We ran DFT (PBEsol) on the band of the symmetric C-H stretch of CH2 bonded to two C (mixed with the symmetric C-H stretch of CH3 bonded to C; one mode per cell) at the reacting site after the step O-H* + O-Si(nPr)Cl2* → (O)2Si(nPr)Cl* + HCl (earlier: Si(nPr)Cl3 binds at O-H and loses Cl as HCl) on a-SiO$_{2}$ terminated by OH at an areal density of 4.1 nm⁻² (supercell cross-section 1.5 nm²) (remark: not checked against measurements; one small patch, and a learned potential made the glass; the product may have lower forms; rough, from few k-points) and found that its I$_{IR}$ per cell (in-plane, x + y) is 1.5 km/mol.